Simulation summary

formula & system & method & result \\
\hline
gas-phase ligand exchange Al(CH3CH(CH3)O)(CH3)2 + In(CH3)3 → Al(CH3)3 + In(CH3CH(CH3)O)(CH3)2 & - & ωB97X-D3(BJ) & Al-O distance (reacting bond in the first reactant) 1.70 Å; Al-O Mayer bond order (reacting bond in the first reactant) 1.14; Hirshfeld charge on the Al in the first reactant 0.61 e; In-C distance (reacting bond in the second reactant) 2.15 Å; In-C Mayer bond order (reacting bond in the second reactant) 1.03; Hirshfeld charge on the In in the second reactant 0.60 e \\
reactant complex of the gas-phase ligand exchange MoO2(acac)2 + Al(CH3)2Cl → MoO2(acac)Cl + Al(acac)(CH3)2 & singlet; acac: acetylacetonate & ωB97X-V & Al-O distance (bond that the reaction forms) 3.50 Å; Al-O Mayer bond order (bond that the reaction forms) 0.00 \\
the product complex of the gas-phase ligand exchange Ru(acac)2(CO)2 + AlCl3 → Ru(acac)Cl(CO)2 + Al(acac)Cl2 & singlet; acac: acetylacetonate & ωB97X-D3(BJ) & Al-O distance (bond that the reaction forms) 1.84 Å; Al-O Mayer bond order (bond that the reaction forms) 1.48 \\